Computed values

Within RPBE, a substitutional Pt impurity (Pt_Co) in hcp cobalt metal (remark: this method missed its lab check) is found to have a trace of the relaxation volume tensor of 6.1 Å³, a strain derivative of the formation energy under tensile biaxial strain in the (001) plane of -118 meV/% and a ∂E_form/∂ε for [100] uniaxial loading with free lateral relaxation, tensile strain positive of -33 meV/%.
Within PBEsol + defect scattering theory, a Si-on-Co antisite defect (Si_Co) in cobalt monosilicide (space group P2₁3, No. 198) (remark: not checked against measurements; only the initial slope, as a whole at.% may add far less; may not be converged with the cell's size) is found to have a Δρ0/c in the dilute limit of 2280 μΩ cm per at.%.
Within rev-vdW-DF2//r2SCAN+rVV10, the reaction Y* + 3 Hhfac(g) → Y vacancy holding 3 H + Y(hfac)3(g) at a top Y atom (originally bonded to 5 O) on bare (111) facet of bixbyite-structured Y₂O₃ (surface unit cell of 1.94 nm²) (remark: r2SCAN+rVV10 missed its lab check on which materials etch) is found to have a total reaction energy per atom removed of -1.90 eV.
Within r2SCAN on HSE06 geometries, Co on Zn's site in wurtzite ZnO (space group P63mc) (charge +1, spin 2, about Cs symmetry, nucleus: O with 4 Zn at 1.95 to 1.98 Å, 4.96 Å from the atom with the most spin, mean of 6 alike) (remark: in a test radical the isotropic part was over 25% off the all-electron value) is found to have a ¹⁷O isotropic hyperfine coupling constant of -0.46 MHz and a ¹⁷O dipolar hyperfine coupling T (A∥ = a_iso + 2T) of -0.28 MHz.
Within RPBE//rev-vdW-DF2, the reaction Ni(CH₂CHCH₂)₂(g) + 6 SiH₂I₂(g) → NiSi₂(s) + 4 SiHI₃(g) + 2 CH₃CHCH₂(g) + 3 H₂(g), per Ni(CH₂CHCH₂)₂ consumed (remark: this method missed its lab check, putting depositions too far uphill) is found to have a ΔE_rxn (electronic) of -2.51 eV, a thermodynamic driving force as ΔG of reaction at 200 °C, each gas at 1 bar of -3.38 eV, a thermodynamic driving force as ΔG of reaction at 300 °C, each gas at 1 bar of -3.57 eV and a thermodynamic driving force as ΔG of reaction at 400 °C, each gas at 1 bar of -3.78 eV.
Within r2SCAN+rVV10, an unsupported 6-cation-layer (001) slab cleaved from ferroelectric o-ZrO₂ (Pca21) (polar axis c, with 2 × (O added as a peroxide) on each face per 27 Å² cell, faces named by its polarization as cut) (remark: not checked against measurements; the film left that phase as it relaxed, and what it became depends on the search) is found to have an average bond length d_avg of O coordinated to 3 metal atoms at the surface with negative polarization charge of 2.07 Å, an average net Bader charge of O with 3 cation neighbors at the P− surface of -1.30 e, an average bond length d_avg of O coordinated to 4 metal atoms at the surface with negative polarization charge of 2.24 Å, an average net Bader charge of O with 4 cation neighbors at the P− surface of -1.37 e, a mean bond length of peroxide O bound to 1 cation (at the polarization's negative face) of 2.02 Å and a mean Bader charge of peroxide O bound to 1 cation (at the polarization's negative face) of -0.51 e.
Within ωB97M-V//ωB97X-D3(BJ), gaseous SbH2(SiMe3) (name: dihydrido(trimethylsilyl)antimony) (remark: the ion is at best metastable) is found to have a Sb 5p contribution to the orbital occupied by the extra electron at the optimized anion geometry of 43 %, a H 1s contribution to the orbital occupied by the extra electron at the optimized anion geometry of 38 %, a Sb 5s contribution to the orbital occupied by the extra electron at the optimized anion geometry of 5 %, a fraction of the relaxed anion's excess-electron orbital outside the occupied free-atom shells of 9 % and a √⟨r²⟩ of the excess-electron orbital at the anion's equilibrium structure of 2.3 Å.
the reaction AlCpI* → Al(Cp)* + I* on Al-terminated Al3Ti(110) was studied in optB88-vdW//rev-vdW-DF2 (remark: the same calculation in rev-vdW-DF2 missed its lab check; only an estimate, as no saddle converged), where its activation energy from the adsorbed reactant equals 0.32 eV.
Within transition-state theory on rev-vdW-DF2//r2SCAN+rVV10, the reaction O-H* + HfCl4 → O-HfCl3* + HCl at a full inhibitor layer of 3-hexyne (bound by hexyne + H* → C6H11*; 2.7 per nm²), less one molecule per cell, on a-TiO₂ with an OH site density of 4.1 sites/nm² (in-plane cell area 1.46 nm², pressure of the gas 10 Pa) (remark: not checked against measurements; an unconfirmed saddle; one patch of a glass that a learned potential made; with estimated vibrations) is found to have an Arrhenius activation energy referenced to the adsorbed state at 250 °C of 0.84 eV, a log10 of the rate constant from the adsorbed state in s⁻¹ at 250 °C of 5.1 and a log10 of the probability of reaction per gas-surface collision at 250 °C of 0.0.
Within RPBE on rescaled r2SCAN geometries, cleavage through a sheet of As on Al sites in the (111) plane of aluminium (space group Fm3̄m, No. 225) (3.63 As atoms/nm² (1 per 4 primitive surface cells), charge-neutral supercell, cleaved between atomic layers 2.30 Å apart) (remark: not checked against measurements) is found to have a relaxed work of separation W_sep (both surfaces combined) of 1.068 J/m2.
Within r2SCAN+rVV10, one Pt atom on a free-standing pristine PtS₂ monolayer with the octahedral 1T structure (adsorption minimum, periodically repeated 48-atom sheet) is found to have a HOMO energy referenced to vacuum at the atom-bearing face of -6.08 eV and a bottom empty electronic level, measured from the vacuum level on the side where the atom sits of -4.87 eV.
Within optB88-vdW//rev-vdW-DF2, the reaction SiFN(CH3)2* → N(CH3)2* + SiF* on Si-terminated IrSi(011) (axes b < a < c) (remark: not checked against measurements) is found to have a ΔEr (each adsorbed species calculated separately) of 0.74 eV.